Computed values

Compound, Space group, System, Method, Remark, Result
Co6BGe2, P-62m, "neutral antisite Co on the Ge sublattice (Co_Ge), 27-atom cell", r2SCAN, -, N(E) within ~0.4 eV of EF 0.787 states/eV per atom; spin polarisation near the Fermi level -68.03 %; net magnetic moment of the simulation cell (spin only) 26.18 Bohr magnetons; maximum atom-resolved spin moment 1.910 Bohr magnetons
Co3AgCu2, P3m1, -, PET-OMat-S (machine-learned potential), -, compression modulus 150 GPa
ordered BeCu2Sn0.5Ge0.5S4, C2, -, HSE06, doubtful: it includes the strain energy of another functional's geometry, mixing enthalpy with respect to I-4 BeCu2GeS4 and I-4 BeCu2SnS4 4.993 meV atom⁻¹
TiMo(001) surface, Pmmn, 8.9 Å film, r2SCAN+rVV10, -, N(E) within ~0.2 eV of EF 1.510 states/eV per atom
MnOF2(010) surface, P21/c, 7.4 Å film, HSE06, -, E_vac − E_CBM 5.66 eV
La3Ru2Cu4(001) surface, C2/m, 8.0 Å film, TASK, -, vacuum work function 2.86 eV
ordered In0.6Ga0.4N, I-4m2, "P-for-N substitution (P_N) (next to 4 Ga), 1 in 25", MACE-MPA-0 (machine-learned potential), -, ΔE_sub 1.14 eV
Ti6Ni7(10-11) surface, R-3m, 12.1 Å film, r2SCAN, -, average nearest-neighbor distance 2.453 Å; geometric slab thickness excluding atomic radii 11.48 Å; closest atom–atom distance 2.341 Å
VWRu, P4/nmm, "(100) surface, 4.5 Å film", LDA+SOC, -, net spin moment 0.10 μ_B/atom
PdAuAg6, P-6m2, "Cu substituting for Au, 1 in 6", r2SCAN, -, ΔE_sub 0.60 eV
Zr2NiPdBi2, Pmm2, -, vdW-DF2, doubtful: it includes the strain energy of another functional's geometry, mixing enthalpy with respect to Pmma ZrNiBi and Pmma ZrPdBi 16.32 meV atom⁻¹
MgAg14Al, Amm2, "neutral H at an interstitial site (H_i), 32-atom cell", v2-sregTM, -, N(E) within ~0.4 eV of EF 0.291 states/eV per atom
Mg6CrNiO8, P4/mmm, "neutral O vacancy (V_O) (next to 1 Cr, 4 Mg and 1 Ni), 32-atom cell", HSE12, -, net magnetic moment of the simulation cell (spin only) 10 Bohr magnetons; maximum atom-resolved spin moment 3.231 Bohr magnetons
Ta6W5Al, Immm, -, PET-OMat-S (machine-learned potential), -, GH 81.09 GPa; E_VRH 217.2 GPa; Poisson's ratio (Voigt–Reuss–Hill average) 0.340; polycrystalline longitudinal sound velocity 4.501 km s⁻¹; shear sound speed (polycrystalline) 2.218 km s⁻¹; θD^el 288.0 K
YAg5, F-43m, "neutral antisite Y on the Ag sublattice (Y_Ag) (6-fold site), 24-atom cell, Ag-rich", PBEsol, -, E_form 1.51 eV
Ag2S3(100) surface, Fdd2, 12.0 Å film, HSE06, -, calculated energy gap 1.95 eV